Simulation summary

At the r²SCAN on r²SCAN+rVV10 geometries level, an O atom (bonded to O and 2 Hf of the surface) of adsorbed atomic O on amorphous HfO₂ surface at a coverage of 6.7 F atoms per nm² (0.84 nm⁻² coverage) (remark: one small patch, and a learned potential made the glass; the surface is metastable, as it has a lower form; a bond of the surface opens; less sure, as electrons probably drifted into a level that the hole pulls down) shows a Bader charge on O in the core-hole state, including the charge of the hole of -0.38 e and a gain in QTAIM electron population of the adsorbate due to the core hole (exaggerates the charge transfer) of 0.72.
According to r²SCAN on r²SCAN+rVV10 geometries, an O atom (in CH3O3S; bonded to S; accepting an H bond from O) of reacted MeSO3H (split into CH3O3S (on Ti) and H (on O)) on OH-terminated anatase TiO₂(001) (4.7 terminal OH nm⁻²) (0.78 nm⁻² coverage) (remark: the real surface's full reconstruction is left out; other products may be lower) has an O Bader charge (ground state) of -1.34 e, a Bader charge on O in the core-hole state, including the charge of the hole of -0.75 e and a gain in QTAIM electron population of the adsorbate due to the core hole (exaggerates the charge transfer) of 0.17.
According to DFT-r2SCAN, Ca(Y)–Hf(Y) in cubic Y₂O₃ (charge 0, on the Y site with 6 O at 2.25 to 2.33 Å and the Y site with 6 O at 2.28 Å, atom: O with 1 Hf at 2.05 Å, 2 Y at 2.28 to 2.37 Å and 1 Ca at 2.46 Å, 2.1 Å from the defect) has a net Bader charge on O in the ground state of -1.42 e and a defect-induced change in the Bader charge on oxygen of 0.05 e.
At the r²SCAN on r²SCAN+rVV10 geometries level, a surface O atom (bonded to 4 La; 0.7 Å below the adsorbate-free surface's top heavy atom) beside intact adsorbed acetylacetone (enol) on clean h-La₂O₃(0001) surface (0.83 nm⁻² coverage) (remark: at best metastable, as a reacted form is lower) shows an O Bader charge (ground state) of -1.35 e.
According to DFT-r2SCAN, Al on Si's site next to a vacancy of O in ZrSiO4 (I41/amd) (charge +1) has a net Bader charge of one oxygen atom located 1.7 Å from the centre of the defect of -1.47 e, a mean Bader charge on 2 O atoms at 1.9 Å from the defect centre of -1.42 e, a net Bader charge of one zirconium atom located 2.8 Å from the centre of the defect of 2.74 e, a mean Bader charge on 2 O atoms at 3.0 Å from the defect centre of -1.48 e, a net Bader charge of one oxygen atom located 3.2 Å from the centre of the defect of -1.59 e and a net Bader charge of one zirconium atom located 3.3 Å from the centre of the defect of 2.73 e.
According to DFT-r2SCAN, a vacancy of N in Si2N2O (Cmc21) (charge +3) (remark: metastable, as the same atoms form a lower defect; a lower, rearranged state exists) has a net Bader charge of one oxygen atom located 2.9 Å from the centre of the defect of -1.62 e, a net Bader charge of one silicon atom located 3.2 Å from the centre of the defect of 3.15 e, a net Bader charge of one silicon atom located 3.3 Å from the centre of the defect of 3.14 e, a net Bader charge of one silicon atom located 3.5 Å from the centre of the defect of 3.13 e, a net Bader charge of one oxygen atom located 3.5 Å from the centre of the defect of -1.63 e and a net Bader charge of one nitrogen atom located 4.5 Å from the centre of the defect of -2.30 e.
According to r²SCAN on r²SCAN+rVV10 geometries, an O atom (bonded to C; accepting an H bond from O) of intact adsorbed acetylacetone (enol) on hydroxylated wurtzite ZnO(0001) (5.6 bridging OH/nm²) (0.92 nm⁻² coverage) (remark: the slab has an unscreened polarization field; at best metastable, as a reacted form is lower; a bond of the surface opens) has an O Bader charge (ground state) of -1.24 e, a Bader charge on O in the core-hole state, including the charge of the hole of -0.74 e and a gain in QTAIM electron population of the adsorbate due to the core hole (exaggerates the charge transfer) of 0.26.
At the DFT-r2SCAN level, Ca(Zr)–Si(Zr) in baddeleyite (ZrO₂) (in the q = -2 charge state) shows a Bader charge of one O atom 3.0 Å from the defect center (higher value of the 2 types at that distance) of -1.35 e, a net Bader charge of one oxygen atom located 3.1 Å from the centre of the defect of -1.30 e, a net Bader charge of one oxygen atom located 3.5 Å from the centre of the defect of -1.35 e, a mean Bader charge on 2 O atoms at 3.8 Å from the defect centre of -1.31 e, a net Bader charge of one zirconium atom located 3.8 Å from the centre of the defect of 2.63 e and a net Bader charge of one oxygen atom located 3.9 Å from the center of the defect, for the lower-valued of 2 kinds of site there of -1.36 e.
At the r²SCAN on r²SCAN+rVV10 geometries level, an O atom (in O3; bonded to O, and to Si of the surface) of reacted O3 (turned into ClO3 (with Cl from the slab, on Si)) on SiO₂(101) (α-cristobalite, 4.9 Cl nm⁻²) (0.61 nm⁻² coverage) (remark: other products may be lower; less sure, as electrons probably drifted into a level that the hole pulls down) shows a Bader charge on O in the core-hole state, including the charge of the hole of -0.54 e and a gain in QTAIM electron population of the adsorbate due to the core hole (exaggerates the charge transfer) of 0.42.
At the r²SCAN on r²SCAN+rVV10 geometries level, a surface O atom (bonded to Ga, and to Si of the adsorbate; level with the adsorbate-free surface's top heavy atom) beside the adsorbed product of the step O-H* + SiH3(NiPr2) → O-SiH3* + HNiPr2 on GaN(0001) with three OH and one H₂O per four outermost Ga atoms, one on each (0.95 nm⁻² coverage) (remark: the slab has an unscreened polarization field; the surface is metastable, as it has a lower form; the product may have lower forms) shows an O Bader charge (ground state) of -1.51 e and a Bader charge on O in the core-hole state, including the charge of the hole of -0.87 e.
At the DFT-r2SCAN level, Hf(Al)–Mg(Al) in sapphire (Al₂O₃) (charge 0, atom: O with 2 Al at 1.81 to 1.91 Å, 1 Hf at 1.95 Å and 1 Mg at 2.14 Å, 2.0 Å from the defect) shows a net Bader charge on O in the ground state of -1.51 e and a defect-induced change in the Bader charge on oxygen of 0.16 e.
At the r²SCAN on r²SCAN+rVV10 geometries level, an O atom (bonded to O, and to 2 Ga of the surface) of intact adsorbed O3 on clean GaAs(110) (0.74 nm⁻² coverage) (remark: at best metastable, as a reacted form is lower; a bond of the surface opens) shows an O Bader charge (ground state) of -0.73 e.